Within r2SCAN, Y4Ni3C5 in C2/m is found to have an yttrium 4d occupation number per atom of 2.0, an occupied Y 4d band center relative to the Fermi level of -2.80 eV, a nickel 3d occupation number per atom of 8.7, an occupied Ni 3d band center relative to the Fermi level of -2.29 eV, a carbon 2p occupation number per atom of 3.3 and an occupied C 2p band center relative to the Fermi level of -4.80 eV.
Ba₃Cu₂Sc₂O₅S₂ in I4/mmm was studied in r2SCAN shifted to the HSE06 gap, where its refractive index at 589 nm (E ⊥ c) equals 2.34 and its RI at 589 nm (along c) equals 2.29.
Within r2SCAN+U, Ca₄Ti₄O₁₁ in Pm is found to have an average QTAIM charge of Ca of 1.58 e, an average QTAIM charge of Ti of 2.13 e and an average QTAIM charge of O of -1.35 e.
Ag₂ZnF₈ in P2₁/c was studied in r2SCAN shifted to the HSE06 gap, where its direct absorption onset at α = 1 μm⁻¹ equals 3.09 eV, its calculated excess of the optical onset over the energy gap equals 0.16 eV, its direct absorption onset at α = 10 μm⁻¹ equals 3.44 eV, its direct-transition absorption coefficient α(589 nm) equals 0.00 per μm and its limiting efficiency of a 0.5-micrometre-thick solar cell based on the direct absorption spectrum equals 3.8 %.
Within r2SCAN, TiSnAs in P4/nmm is found to have a formation energy per atom of -0.6 eV atom⁻¹.
KTl2CuCl5 in Ibam was studied in r2SCAN+rVV10, where its mean atomic volume equals 27 Å³/atom.
Within r2SCAN, Co₅Al in Cmmm is found to have an unscreened plasma frequency of 5.70 eV, a vF,rms of 4.88 ×10⁵ m/s, a figure of merit ρ0λ of 9.17 ×10⁻¹⁶ Ω m², a minimum unscreened plasma frequency of 5.25 eV, a maximum plasma frequency of 6.28 eV and a figure of merit ρλ along the optimal transport axis of 7.58 ×10⁻¹⁶ Ω m².
Within r2SCAN, Pd₄Pt₃Au₂ in C2/m is found to have an average QTAIM charge of Pd of 0.10 e, an average QTAIM charge of Pt of -0.14 e and an average QTAIM charge of Au of 0.01 e.
Within r2SCAN, Ca₃Rh₄Sn₂ in C2/m is found to have an ε2^inter(0.5 eV) of 58, an ε2^inter(0.75 eV) of 28, an ε2^inter(1 eV) of 25, an ε2^inter(1.25 eV) of 21, an ε2^inter(1.5 eV) of 18 and an ε2^inter(2 eV) of 14.
Y₃ZnN in Cmcm was studied in r2SCAN, where its total magnetic moment per atom equals 0.2 μB per atom.
Within r2SCAN, Ca₂AuIn₃ in Pmm2 is found to have a wavelength of the dip in R(λ) of 420 nm and a reflectance at the dip minimum of 46 %.
Rb₆VCl₈ in Fm3̄m was studied in r2SCAN+U+rVV10, where its average Bader volume per Rb atom equals 28.0 Å3, its average Bader volume per V atom equals 12.1 Å3 and its average Bader volume per Cl atom equals 35.3 Å3.